First-principles data

## NiPd$_{12}$Pt$_3$ (P4/mmm)
DFT (r2SCAN) results
mean Bader charge on nickel atoms: 0.38 e
mean Bader charge on palladium atoms: 0.03 e
mean Bader charge on platinum atoms: -0.23 e

## Ag$_2$MgInF$_7$ (Imma)
DFT (r2SCAN) results
mean Bader charge on silver atoms: 0.81 e
mean Bader charge on magnesium atoms: 1.80 e
mean Bader charge on indium atoms: 2.20 e
mean Bader charge on fluorine atoms: -0.80 e

## Mg$_5$In (Cmmm)
DFT (r2SCAN) results
mean Bader charge on magnesium atoms: 0.68 e
mean Bader charge on indium atoms: -3.39 e

## Pt$_3$ZnSi$_5$ (C2/c)
DFT (r2SCAN) results
mean Bader charge on platinum atoms: -1.83 e
mean Bader charge on zinc atoms: 0.64 e
mean Bader charge on silicon atoms: 0.97 e

## C$_6$H$_{13}$NO$_4$ (P2/c)
r2SCAN+rVV10 results
mean Bader charge on carbon atoms: 0.73 e
mean Bader charge on hydrogen atoms: 0.13 e
mean Bader charge on oxygen atoms: -1.26 e
mean Bader charge on nitrogen atoms: -1.06 e

## Mg2HfRh5B2 (P4/mbm)
DFT (r2SCAN) results
mean Bader charge on magnesium atoms: 1.64 e
mean Bader charge on hafnium atoms: 1.57 e
mean Bader charge on rhodium atoms: -0.95 e
mean Bader charge on boron atoms: -0.05 e

## Ag$_2$PbZrCl$_8$ (P-1)
r2SCAN+rVV10 results
mean Bader charge on silver atoms: 0.61 e
mean Bader charge on lead atoms: 1.36 e
mean Bader charge on zirconium atoms: 2.44 e
mean Bader charge on chlorine atoms: -0.63 e

## YScMgAg (P4mm)
DFT (r2SCAN) results
mean Bader charge on yttrium atoms: 1.32 e
mean Bader charge on scandium atoms: 1.26 e
mean Bader charge on magnesium atoms: -0.51 e
mean Bader charge on silver atoms: -2.07 e

## C$_7$H$_7$NO$_3$ (P-1)
r2SCAN+rVV10 results
mean Bader charge on carbon atoms: 0.11 e
mean Bader charge on hydrogen atoms: 0.16 e
mean Bader charge on oxygen atoms: -0.74 e
mean Bader charge on nitrogen atoms: 0.32 e

## ZnRh$_2$O$_4$ (Fd-3m)
DFT (r2SCAN) results
mean Bader charge on zinc atoms: 1.33 e
mean Bader charge on rhodium atoms: 1.36 e
mean Bader charge on oxygen atoms: -1.02 e

## Sr2Pd2Pb (C2/c)
DFT (r2SCAN) results
mean Bader charge on strontium atoms: 1.33 e
mean Bader charge on palladium atoms: -1.02 e
mean Bader charge on lead atoms: -0.63 e

## Rh$_2$TaAl (I4/mmm)
DFT (r2SCAN) results
mean Bader charge on rhodium atoms: -1.50 e
mean Bader charge on tantalum atoms: 1.37 e
mean Bader charge on aluminum atoms: 1.63 e

## VMo$_2$CoP$_4$ (P-3m1)
DFT (r2SCAN) results
mean Bader charge on vanadium atoms: 1.19 e
mean Bader charge on molybdenum atoms: 0.85 e
mean Bader charge on cobalt atoms: 0.20 e
mean Bader charge on phosphorus atoms: -0.77 e

## La$_2$AgSn (P4/mmm)
DFT (r2SCAN) results
mean Bader charge on lanthanum atoms: 1.30 e
mean Bader charge on silver atoms: -1.07 e
mean Bader charge on tin atoms: -1.52 e

## RbNF$_6$ (R-3)
DFT (r2SCAN) results
mean Bader charge on rubidium atoms: 0.94 e
mean Bader charge on nitrogen atoms: 1.11 e
mean Bader charge on fluorine atoms: -0.34 e

## Na5ErMo4O16 (I41/a)
DFT (r2SCAN) results
mean Bader charge on sodium atoms: 0.90 e
mean Bader charge on erbium atoms: 2.30 e
mean Bader charge on molybdenum atoms: 2.73 e
mean Bader charge on oxygen atoms: -1.11 e